trigonal Cs3Bi2Cl9: theory against experiment

### Lattice constant a
| source | value | notes |
|---|---|---|
| HSE06 | 7.803 Å | calculated |
| lab | 7.671 Å | trigonal high-temperature modification, single crystal, 298 K, single-crystal X-ray diffraction |

### Lattice constant c
| source | value | notes |
|---|---|---|
| HSE06 | 9.615 Å | calculated |
| lab | 9.458 Å | trigonal high-temperature modification, single crystal, 298 K, single-crystal X-ray diffraction |